We ran DFT-r2SCAN on Y3Rh2Ga3 (Cmcm) and found that its ΔH_f is -0.87 eV atom⁻¹.
We ran DFT-r2SCAN on the strontium calcium rhodium oxide Sr7CaRh2O12 (R32) and found that its ratio of bulk to shear moduli (K/G) is 1.85, its v_l is 5.83 km s⁻¹, its transverse sound velocity is 3.27 km s⁻¹, its Debye sound velocity v_D is 3.63 km s⁻¹, its Θ_D is 444 K and its theoretical minimum κ_L is 1.2 W/mK.
When Al3S3I (Pnma) is calculated with r2SCAN+rVV10, the atomic volume is 25.2 Å³/atom.
We ran DFT-r2SCAN on MoCr2Ir5 (Fmm2) and found that its d ln M/d ln V is 1.83 and its modulus of hydrostatic compression is 293 GPa.
We ran r2SCAN shifted to the HSE06 gap on FrIn(SeO4)2 (P-3) and found that its long-wavelength refractive index is 1.67, its electronic part of the relative permittivity (ε_el) is 2.80, its index of refraction at 589 nm is 1.69, its zero-frequency electronic birefringence Δn(0) is 0.007, its optical anisotropy Δn (589 nm) is 0.007 and its Abbe number (ν_d) is 48.
When intermetallic Tb3Rh3Ga8 (Immm) is calculated with DFT-r2SCAN, the ε′(633 nm) is 2.5 and the imaginary relative permittivity (2nk) at 633 nm is 22.
When intermetallic Mg4In2Bi (Cmcm) is calculated with DFT-r2SCAN, the orbital-resolved DOS at E_F for In 5s (eV⁻¹ per In atom) is 0.097, the orbital-resolved DOS at E_F for In 5p (eV⁻¹ per In atom) is 0.47, the orbital-resolved DOS at E_F for Bi 6s (eV⁻¹ per Bi atom) is 0.024 and the orbital-resolved DOS at E_F for Bi 6p (eV⁻¹ per Bi atom) is 0.43.
We ran DFT-r2SCAN on the lanthanum molybdenum nitride LaMoN3 (P4mm) and found that its reflectance (λ = 450 nm) is 39 %, its reflectance (λ = 550 nm) is 34 %, its reflectance (λ = 633 nm) is 31 % and its reflectance (λ = 650 nm) is 31 %.
We ran r2SCAN+rVV10 on C4H17N2O12P3Zn2 (Pc) and found that its N 2p orbital occupancy per atom is 3.7, its occupied N 2p band center relative to the valence band maximum is -6.92 eV, its H 1s orbital occupancy per atom is 0.6, its occupied H 1s band center relative to the valence band maximum is -5.71 eV, its Zn 3d orbital occupancy per atom is 9.9 and its occupied Zn 3d band center relative to the valence band maximum is -3.78 eV.
When the 99Ru Mössbauer resonance in intermetallic RuRhInSn (Pmmm) is calculated with DFT-r2SCAN, the Ru isomer shift δ (vs. Ru metal) is -0.83 mm/s, the e²qQ for Ru is -0.20 mm/s, the EFG tensor eigenvalue V_zz for Ru is -2.61 ×10²¹ V/m² and the Ru quadrupolar asymmetry parameter η_Q is 0.82.
When Ba3Zn4In2 (C2/m) is calculated with DFT-r2SCAN, the ⟨V_Bader⟩(Ba) is 30.2 Å3, the ⟨V_Bader⟩(Zn) is 27.8 Å3 and the ⟨V_Bader⟩(In) is 33.3 Å3.
When intermetallic CaScAg4 (Cmmm) is calculated with DFT-r2SCAN, the ε_2^inter(3 eV) is 7.3 and the ε_2^inter(5 eV) is 4.8.
We ran DFT-r2SCAN on the rubidium magnesium gallium fluoride RbMgGaF6 (Imma) and found that its atomic volume is 14.6 Å³/atom.
We ran r2SCAN+rVV10 shifted to the HSE06 gap on Eu2AtBr3 (P63mc) and found that its threshold energy for direct absorption of 1 per micrometer is 3.13 eV, its computed absorption edge offset above E_g is 0.04 eV, its threshold energy for direct absorption of 10 per micrometer is 3.49 eV, its optical absorption coefficient for vertical transitions at a wavelength of 589 nm is 0.00 per μm and its ideal solar cell efficiency η (thickness L = 0.5 μm, direct absorption) is 3.2 %.
When C18H18O6Zn (C2) is calculated with r2SCAN+rVV10, the splitting of the top two valence bands is 0.00 eV.
When the mercury bromide HgBr2 (P-3m1) is calculated with r2SCAN+rVV10, the hull distance is 19 meV atom⁻¹, the energy of cohesion is 1.76 eV atom⁻¹, the ρ_calc is 6.80 g/cm3 and the DFT+SOC formation energy is -0.514 eV atom⁻¹. Experiment gives HgBr2 (Cmc21) a cohesive energy of 1.57 eV per atom (heats of formation) and a formation enthalpy of -40.6 kcal/mol (298 K). Experiment gives HgBr2 (rhombic, Cmc21) a density of 6.109 g/cm³ (298 K).